Simulation summary

reaction RuO(EtCp)* → RuO* + (EtCp)* on Ru(10-11) / rev-vdW-DF2 (remark: DFT didn't follow the whole path) / d(Ru–C) at the transition state for the bond being cleaved 2.68 angstrom / magnitude of the TS imaginary frequency with the slab atoms held fixed 63 cm⁻¹ / net Bader charge of the adsorbate at the transition state -0.93 e / zero-point vibrational energy correction to the forward reaction barrier -0.08 eV